First-principles data

* clean Si<sub>0.5</sub>Ge<sub>0.5</sub>(001) (2 × 1), band of the Si-H stretch of SiH bonded to two Ge and Si (one mode per cell) at the reacting site after the step BH3(g) → BH2* + H* (at the two atoms of one dimer (bare Si and bare Si)), 2.5 nm² cell: r²SCAN+rVV10 (remark: the product may have lower forms) harmonic wavenumber 2124 cm-1, anharmonic wavenumber (Morse estimate) 2043 cm-1, harmonic wavenumber with D in place of H 1527 cm-1
* bare InP(110) following oxygen adsorption, 12.2 × 10¹⁴ cm⁻² O added, removal of one surface atom as In(g), 1.47 nm² cell: rev-vdW-DF2//r²SCAN+rVV10 (remark: not checked against measurements; a rebuilt layer, which a real surface needn't reach; an upper bound) removal energy (at the easiest site found, with any ligands taken from the surface) 4.32 eV
* BP (F-43m) with Be replacing 1.56% of the B atoms (6.7×10²⁰ cm⁻³), periodic array of neutral dopants, at the undoped r2SCAN lattice, no spin-orbit coupling: DFT-r2SCAN (remark: the same calculation in HSE06 missed its lab check) optical effective mass (undoped host with as many holes in rigid bands) 0.394 m_e, unscreened plasma energy (undoped host with as many holes in rigid bands) 1.53 eV
* gas-phase reaction of PtH(CH<sub>3</sub>)(cod) and BH<sub>3</sub> yielding PtH<sub>2</sub>(cod) and BH<sub>2</sub>CH<sub>3</sub>, cod: 1,5-cyclooctadiene: ωB97M-V//ωB97X-D3(BJ) Eckart tunneling factor at the highest transition state (100 °C) 1, Eckart tunneling factor at the highest transition state (200 °C) 1, Eckart tunneling factor at the highest transition state (300 °C) 1, Eckart tunneling factor at the highest transition state (400 °C) 1
* a-Al<sub>2</sub>O<sub>3</sub> (7.2 OH/nm²), band of the O-H stretch of hydrogen-bonded OH bonded to two Al (the lower in wavenumber of 2 such; one mode per cell) at the reacting site before the step O-H* + HfCl4 → O-HfCl3* + HCl, 1.1 nm² cell: DFT-PBEsol (remark: such values missed their lab check in r2SCAN+rVV10; one small patch, and a learned potential made the glass; other bonds also changed, which the equation doesn't show) harmonic wavenumber 3130 cm-1
* clean platinum (111) surface, ordered monolayer of the sulfonic acid C12H26O3S (R-SO3H → RSO3* + ½ H2, R = dodecyl), 4.28 molecules per nm², 2 per cell: r²SCAN+rVV10 on rev-vdW-DF2 geometries (remark: not checked against measurements; includes a rearrangement of the surface) reaction energy per molecule (from the uncoated surface and the gas, negative if favourable) -1.63 eV
* non-crystalline In-Ga oxide of metal composition In:Ga = 2:1, In atom (bonded to 4 O; to 5 O without the defect; 2.52 Å from the defect) at an O vacancy (charge +2; the missing O was bonded to 3 In and 1 Ga; nearest metals In at 2.3 Å, Ga at 2.4 Å, In at 2.5 Å, In at 3.2 Å and Ga at 3.5 Å): LAK on r²SCAN geometries (remark: such values missed their lab check, which had only other elements; a learned potential made the glass) quadrupole coupling C_Q of ¹¹⁵In -183 MHz
* O_i point defect near the interface of a-HfO<sub>2</sub> on a-InGa<sub>3</sub>Zn<sub>2</sub>O<sub>8</sub>, 0.4 Å into the amorphous InGa3Zn2O8 from interface 2, bonded to 1 Ga + 1 Hf + 1 O at charge 0, bonded to 1 Ga + 2 Hf + 1 Zn at charge -2: TASK (remark: one site in one model; the same calculation in HSE06 missed its lab check) effective correlation energy U (charge -1) -0.46 eV
* non-crystalline Ga-Zn oxide of metal composition Ga:Zn = 5:1, O atom (bonded to 3 Ga; 2.89 Å from the defect) at interstitial H (charge -1; as H on metal; nearest metals Ga at 1.6 Å, Ga at 2.1 Å, Ga at 2.5 Å, Ga at 3.0 Å and Ga at 3.7 Å): DFT-r2SCAN (remark: such values missed their lab check; a learned potential made the glass; usually not the lowest form at this charge; includes a lasting rearrangement of the glass) quadrupole coupling C_Q of ¹⁷O 4.19 MHz, field-gradient asymmetry η 0.74
* Ge(111):H with one H on every atop site, band of the Ge-H stretch of GeH bonded to three Ge (5 modes per cell) at the reacting site before the step Ge-H* + Hf(NMe2)4 → Ge-Hf(NMe2)3* + HNMe2, 1.2 nm² cell: r²SCAN+rVV10 harmonic wavenumber of the band's lowest mode 2037 cm-1, harmonic wavenumber of the band's highest mode 2046 cm-1
* low-cristobalite SiO<sub>2</sub>(101) with 4.9 NH<sub>2</sub> per square nanometre, etch step (*O)3Si(NH2) + HCl(g) → (*O)3SiCl + NH3(g) (HCl replacing NH2), 1.63 nm² cell: RPBE//r²SCAN+rVV10 (remark: r2SCAN+rVV10 missed its lab check on barriers; a higher saddle may lie on the way; a lower path may exist; the saddle covers only a later part of the step; the saddle covers only part of the step; the surface is metastable, as it has a lower form) reverse barrier (from the adsorbed products) 1.23 eV
* bare In<sub>0.5</sub>Ga<sub>0.5</sub>As (110) substrate, surface As atom (bonded to 2 Ga and In, and to F of the adsorbate; 0.6 Å below the adsorbate-free surface's top heavy atom) beside reacted XeF2 (split into Xe (with no bond to the surface), F (on Ga) and F (on As)), coverage 0.69 per nm²: PBEsol ΔSCF on r²SCAN+rVV10 geometries (remark: its lab check passed, but had no case like this; the alloy is an ordered stand-in; its calibration, in a metal, may not carry over; other products may be lower) core-level As 3d5/2 binding energy (from the vacuum level of the adsorbate-free surface, calibrated to one measured line) 46.83 eV